Calculated properties

formula  space group  system  functional  calculated lowest direct bandgap [eV]  lab value
LaLuO3  P3m1  -  HSE06 hybrid DFT  6.003  LaLuO3 (perovskite, Pnma): optical gap = 5.6 eV
zinc-blende ZnS  F-43m  (110) surface, 7.6 Å film  DFT (PBEsol)  2.464  bulk ZnS (cubic, F-43m): band gap = 3.8 eV (single crystal)
MgHgZn2S4  P3m1  (11-20) facet, 5.9 Å thin film  HSE06@PBE  3.245  -
BeCd2SSe2  Imm2  -  SCAN  1.492  -